compound & space group & system & functional & relaxation volume (far from the fault) [Å³] \\
\hline
InSb & F-43m & As on In's site at the intrinsic stacking fault on (111), charge 0 & r2SCAN (VASP) & -0.5 \\